Computed values

Rb2NiPd2O6 (C2/m, monoclinic) by HSE => computed minimum direct band gap 2.75 eV
Ca2IrCuAl (Imm2, orthorhombic) by r²SCAN => L* (CIELAB colour) 76, redness (a*) 2, b* coordinate in CIELAB colour space 4, CIELAB chroma 4
Li3YPu2Te6 (C2/m, monoclinic) by r²SCAN+rVV10 => magnetic moment per atom 0.00 μB per atom
Ti6Sn2N (Fm-3m, cubic) by r²SCAN => real dielectric function ε_1(633 nm) 0.85, imaginary part of the dielectric function at 633 nm 21
C10H4Fe2O7S (P-1, triclinic) by r²SCAN+rVV10 => distance to the convex hull 321 meV per atom, crystal binding energy relative to isolated atoms 5.46 eV atom⁻¹, ρ 2.07 g/cc
C6H12MnO14P2 (P-1) by r²SCAN+U+rVV10 => C45 -5.4 GPa, C46 -2.2 GPa, C56 3.7 GPa
HfFe8Al3 (P3m1) by r²SCAN => bare plasma frequency ω_pl 1.82 eV, rms Fermi velocity ⟨v_F²⟩^(1/2) 1.87 ×10⁵ m/s, electrical resistivity times electron MFP 30.9 ×10⁻¹⁶ Ω m², min. plasma freq. 1.24 eV, plasma frequency along the direction where it is highest 2.05 eV, ρ_0λ along the best axis 25.1 ×10⁻¹⁶ Ω m²
La2MgIn (P4/mmm, tetragonal) by r²SCAN => La 5d contribution to N(E_F) in states per eV per La atom 1.08, La 4f contribution to N(E_F) in states per eV per La atom 0.12, In 5s contribution to N(E_F) in states per eV per In atom 0.028, In 5p contribution to N(E_F) in states per eV per In atom 0.57